Calculated properties

Formula  Space group  Functional  Result
monoclinic BaVP2O8  No. 15  PBE+U  calculated gap between filled and empty bands at the mesh's k-points, which can be wider than the band gap (0 if under 0.1 eV) 1.56 eV
Al4PAs3  Pmm2  PET-MAD-S 1.6+D3(BJ) (machine-learned potential)  elastic Debye temperature 413.2 K
rhombohedral PtNi3Ge4  No. 146  MACE-MPA-0 (machine-learned potential)  volume 13.9 Å³/atom
TaNb3N4  Imm2  PBEsol  volume 10.4 Å³/atom